Calculated properties

[r²SCAN] HfCsON (space group I2_12_12_1): net magnetic moment μ = 0.0 μB per atom
[r²SCAN] NiLa4Li (space group F-43m): net magnetic moment μ = 0.0 μB per atom
[r²SCAN] Au9MgK2 (space group P2/m): net magnetic moment μ = 0.0 μB per atom
[r²SCAN] CrCs2O4 (space group Pnma): net magnetic moment μ = 0.0 μB per atom
[r²SCAN] YLiO2 (space group Pnma): net magnetic moment μ = 0.0 μB per atom
[HSE06] BaAs2N4 (space group I422): net magnetic moment μ = 0.0 μB per atom
[r²SCAN] Sc3La2Na (space group P-3m1) (remark: the magnetic order is undecided): net magnetic moment μ = 0.1 μB per atom
[r²SCAN] Al17HfCa48 (space group P-1): net magnetic moment μ = 0.0 μB per atom